DFT results

| formula | symmetry | case | theory | remark | energy relative to the C2 order with 67% unlike pairs [meV/atom] |
|---|---|---|---|---|---|
| ZnHgAs2P2 | C2 | C2 order with 50% unlike pairs | SCAN+rVV10 | doubtful: it includes the strain energy of another functional's geometry | 2.491 |
| RbLiH2Br2Cl2 | C2 | C2 order with 22% unlike pairs | r²SCAN | - | 8.770 |
| Mg₂SiGeP₂As₂ | C2 | ordered C2 structure with 50% unlike-atom pairs | r²SCAN | - | 0.888 |